Computed values

At the GGA-PBEsol level, neutral zinc on the cadmium site in Mg2CdZn3O6 [P3m1] (48-atom supercell) shows a mean outward shift of the defect site's first shell of neighbours of -0.105 Å and a largest shift of a host atom of 0.115 Å. At the GGA-PBEsol level, neutral phosphorus on the aluminum site (3-fold site) in Ga2AlN2P [Cm] (24-atom supercell) shows a mean outward shift of the defect site's first shell of neighbours of 0.268 Å and a largest shift of a host atom of 1.178 Å. At the PBE+D3(BJ) level, a neutral vacancy on the molybdenum sublattice in TiMoS2Se2 [P3m1] (24-atom supercell) shows a mean outward shift of the defect site's first shell of neighbours of 0.027 Å and a largest shift of a host atom of 0.437 Å. At the GGA-PBEsol level, a neutral Ba vacancy in Ba [Im-3m] (32-atom cell) shows a mean outward shift of the defect site's first shell of neighbours of -0.162 Å and a largest shift of a host atom of 0.168 Å. At the GGA-PBE level, a neutral vacancy on the lanthanum sublattice in La4InSnGe4 [P4/m] (30-atom supercell) shows a mean outward shift of the defect site's first shell of neighbours of 0.031 Å and a largest shift of a host atom of 0.103 Å. According to PBE+D3(BJ), neutral indium on the gallium site in ordered In0.75Ga0.25Se [P3m1] (32-atom supercell) has a mean outward shift of the defect site's first shell of neighbours of 0.132 Å and a largest shift of a host atom of 0.171 Å. According to GGA-PBE, a neutral vacancy on the vanadium sublattice (next to 2 C and 3 O) in Al3V3C4O4 [Pm] (28-atom supercell) has a mean outward shift of the defect site's first shell of neighbours of 0.111 Å and a largest shift of a host atom of 0.218 Å. According to GGA-PBEsol, neutral arsenic on the niobium site (site 1 of 2) in NbMoAs2 [P-3m1] (32-atom supercell) has a mean outward shift of the defect site's first shell of neighbours of 0.044 Å and a largest shift of a host atom of 0.307 Å.